According to ωB97M-V//ωB97X-D3(BJ), gaseous PtF4 (name: platinum tetrafluoride) (remark: the singlet is spin-contaminated, so the true gap is probably about twice this) has a triplet-to-singlet electronic energy change of 0.27 eV. At the PBE0-D3(BJ)//ωB97X-D3(BJ) level, gaseous ZrHCl (name: chlorohydridozirconium) (remark: the singlet is spin-contaminated, so the true gap is probably about twice this) shows a triplet-to-singlet electronic energy change of 0.16 eV.